Calculated properties

V₅Al₂C₃ (10-11) surface [#166], Al termination above V, V, C, C and V by DFT (r2SCAN) => work function 4.30 eV
P2Se [P21/m] by r²SCAN+rVV10 => energy above the ground-state hull 38 meV/atom, atomisation energy per atom 3.28 eV per atom, crystallographic density Dx 3.67 g/cm³
MoGa₄ (100) surface [#229], 4 Ga termination above Mo by DFT (r2SCAN) => work function 4.02 eV
Ti₆GaN (10-11) surface [#148], a half layer of Ga termination above Ti by DFT (r2SCAN) => surface energy γ 2.15 J m⁻²
RbNa₇Co₂O₆ (110) surface [#12], a half layer of Rb termination above Na, from the bulk band edges by r²SCAN+U => ionization potential 2.44 eV
α-Al₂O₃ [#167], calcium–carbon defect pair (Ca_Al–C_Al) by hybrid DFT (HSE06) (remark: C_Al–Ca_Al(-6) can rearrange into a lower defect; C_Al–Ca_Al(-6) has rearranged away from the named sites; the host may rearrange around C_Al–Ca_Al(-6); C_Al–Ca_Al(-6) may not be converged) => magnetic moment (q = -6) 0 μ_B
Mg30FeCrO32 [Pmmm], Mg migration by the vacancy mechanism, charge: 2, path: the easiest by r²SCAN+U on a learned potential's paths => Em 2.22 eV
Ba₂Pt₂Ag (011) surface [#71], a half layer of Ag termination above Pt by DFT (r2SCAN) => surface relaxation Δz of the outer Ag atoms (relative to the slab center, outward positive) -0.20 Å
CsNb₄Br₁₁ [#51], hydrogen interstitial defect by r²SCAN+rVV10 with HSE06 band edges => number of unpaired electrons per defect of charge +1 0.00, number of unpaired electrons per defect of charge 0 1
C₁₄H₁₀MnN₆Ni [#12] by hybrid DFT (HSE06) => calculated electronic band gap of a single layer 3.48 eV
Ca₄AsPO [#107], phosphorus vacancy defect by DD-RSH-CAM (remark: further charges may be stable) => (3+/2+) defect level above the top of the valence band 0.37 eV, (3+/2+) defect level below the bottom of the conduction band 1.96 eV, (2+/1+) defect level above the top of the valence band 1.13 eV, (2+/1+) defect level below the bottom of the conduction band 1.21 eV, (1+/0) defect level above the top of the valence band 2.34 eV, (1+/0) defect level below the bottom of the conduction band 0.00 eV
RbZn₄(BO₃)₃ [#13], rubidium vacancy defect, optimal growth conditions for forming the defect by r²SCAN with HSE06 band edges (remark: further charges may be stable) => ΔHf (EF = E_VBM + Eg/2) 1.07 eV